Calculated properties

The reaction O-H* + SiCl4 + NH3 → O-SiCl3* + NH3·HCl (first ligand exchange) on (101)-oriented alpha-cristobalite SiO2 with a silanol number of 4.9 OH/nm2 (all single silanols) (1.63 nm² cell) was studied in r2SCAN+rVV10 (remark: not checked against measurements), where its E_coads of both molecules prior to reaction, negative for binding equals -1.22 eV and its reaction energy from isolated reactants to adsorbed products (before desorption) equals -2.20 eV.

The etch step (*N)HfF3 + HF(g) + H2O(g) → *NH + HfF4(g) + H2O(g) (HF breaking the last Hf-N back bond, with H2O as the proton's relay; once the site has reacted with 2 HF; Hf in place of the reacting Si atom; the site also has a dative bond to *NH2) on β-Si3N4(0001) with surface group densities of 6.0 nm⁻² for NH2 and 6.0 nm⁻² for NH (1.50 nm² cell) was studied in r2SCAN+rVV10 (remark: not checked against measurements), where its total adsorption energy of the two co-adsorbed reactants (negative for exothermic adsorption) equals -1.58 eV, its ΣE(isolated products) − ΣE(isolated reactants) equals 0.54 eV, its reaction energy from separated reactants to adsorbed products equals -2.25 eV and its combined desorption energy of the two volatile products equals 2.78 eV.

Within RPBE//r2SCAN+rVV10, the etch step *GaF + *N + HF(g) + HF(g) → *GaF-F + *N-H + HF(g) (HF splitting its H-F bond over GaF and N, with a second HF as the proton's relay) on GaN(10-10), with one F on each top Ga and one H on each top N (0.99 nm² cell) (remark: not checked against measurements) is found to have a total adsorption energy of the two co-adsorbed reactants (negative for exothermic adsorption) of -0.29 eV, a ΣE(isolated products) − ΣE(isolated reactants) of 0.82 eV, a reaction energy from separated reactants to adsorbed products of 0.76 eV and a desorption energy E_des of the volatile product of 0.06 eV.

The etch step *Zr + *OH + HF(g) + H2O(g) → *Zr-F + H2O(g) + H2O(g) (HF turning OH into H2O, with H2O as the proton's relay) on m-ZrO2(001) with a bridging OH density of 7.5 nm⁻² (1.07 nm² cell) was studied in HSE06-D3(BJ)//r2SCAN+rVV10 (remark: not checked against measurements), where its total adsorption energy of the two co-adsorbed reactants (negative for exothermic adsorption) equals -1.46 eV, its ΣE(isolated products) − ΣE(isolated reactants) equals 0.03 eV, its rxn energy (sep. reactants → sep. products, best site found) equals -0.42 eV and its reaction energy from separated reactants to adsorbed products equals -1.15 eV.

The etch step (*NH)2(*O)Si(OH) + HF(g) + HF(g) → (*NH)2(*O)SiF + HF(g) + H2O(g) (HF replacing OH, with a second HF as the proton's relay) on a-Si2N2O (1.7 NH2 nm⁻², 3.4 OH nm⁻², 3.4 NH nm⁻²) (at the Si that starts bonded to O at 1.62, O at 1.66, N at 1.70 and N at 1.73 Å, whose 1.62 Å bond breaks, 1.18 nm² cell) was studied in HSE06-D3(BJ)//r2SCAN+rVV10 (remark: not checked against measurements; one patch of a glass that a learned potential made; one site of one small amorphous model; the surface is metastable, as it has a lower form), where its total adsorption energy of the two co-adsorbed reactants (negative for exothermic adsorption) equals -1.60 eV.

Within HSE06-D3(BJ)//r2SCAN+rVV10, the etch step (*Ge)(*GeH)Ge(OH)2 + H2O(g) + NH3(g) → (*Ge)Ge(OH)3 + *GeH2 + NH3(g) (H2O breaking the Ge-Ge chain bond, with NH3 as the proton's relay; once the site has reacted with 1 H2O) on Ge(110), with one H on each top Ge atom (1.36 nm² cell) (remark: not checked against measurements) is found to have a total adsorption energy of the two co-adsorbed reactants (negative for exothermic adsorption) of -0.93 eV, a ΣE(isolated products) − ΣE(isolated reactants) of 0.58 eV, a reaction energy from separated reactants to adsorbed products of 0.37 eV and a desorption energy E_des of the volatile product of 0.21 eV.

Within HSE06-D3(BJ)//r2SCAN+rVV10 with a ωB97M-V cluster correction, the etch step (*Ge)2(*GeH)Si(OH) + H2O(g) + H2O(g) → (*Ge)(*GeH)Si(OH)2 + *GeH + H2O(g) (H2O breaking the Si-Ge back bond, with a second H2O as the proton's relay) on Si0.5Ge0.5(100) with each Si–Ge dimer capped by OH at Si and H at Ge, alternating sides along the row (at the Si that starts bonded to O at 1.66, Ge at 2.39, Ge at 2.39 and Ge at 2.46 Å, whose 2.39 Å bond breaks, 1.22 nm² cell) (remark: not checked against measurements; one random arrangement of the alloy) is found to have a total adsorption energy of the two co-adsorbed reactants (negative for exothermic adsorption) of -1.23 eV, a ΣE(isolated products) − ΣE(isolated reactants) of -0.43 eV, a reaction energy from separated reactants to adsorbed products of -0.92 eV and a desorption energy E_des of the volatile product of 0.50 eV.

Within rev-vdW-DF2//r2SCAN+rVV10, the etch step (*Si)2(*SiH)Si(NH2) + HF(g) + HF(g) → (*Si)2SiF(NH2) + *SiH2 + HF(g) (HF breaking the Si-Si dimer bond, with a second HF as the proton's relay) on (2×1)-reconstructed Si(100) surface with one NH2/H pair on every dimer and all NH2 on the same side of the row (1.18 nm² cell) (remark: not checked against measurements) is found to have a total adsorption energy of the two co-adsorbed reactants (negative for exothermic adsorption) of -1.64 eV, a ΣE(isolated products) − ΣE(isolated reactants) of -1.32 eV, a rxn energy (sep. reactants → sep. products, best site found) of -1.40 eV, a reaction energy from separated reactants to adsorbed products of -1.77 eV and a desorption energy E_des of the volatile product of 0.45 eV.

The etch step *Hf + *OH + HF(g) + HF(g) → *Hf-F + HF(g) + H2O(g) (HF turning OH into H2O, with a second HF as the proton's relay) on hydroxyl-terminated monoclinic-phase HfO2(001) carrying 7.6 bridging OH groups per nm² (1.06 nm² cell) was studied in HSE06-D3(BJ)//r2SCAN+rVV10 (remark: not checked against measurements), where its total adsorption energy of both molecules before reaction, negative if bound equals -1.20 eV, its energy change of reaction, separated reactants to products after desorption equals 0.19 eV, its most favorable ΔE_r among the sites examined, with reactants and products both at infinite separation equals -0.40 eV and its reaction energy from the separated reactants to the adsorbed products, before desorption equals -1.64 eV.

The etch step *Al + *OH + HF(g) + NH3(g) → *Al-F + H2O(g) + NH3(g) (HF turning OH into H2O, with NH3 as the proton's relay) on alpha-Al2O3(1-102) bearing 4.1 terminal OH/nm² and 4.1 bridging OH/nm² (1.22 nm² cell) was studied in r2SCAN+rVV10 (remark: not checked against measurements), where its total adsorption energy of the two co-adsorbed reactants (negative for exothermic adsorption) equals -2.60 eV, its ΣE(isolated products) − ΣE(isolated reactants) equals -0.28 eV, its rxn energy (sep. reactants → sep. products, best site found) equals -0.56 eV and its reaction energy from separated reactants to adsorbed products equals -3.03 eV.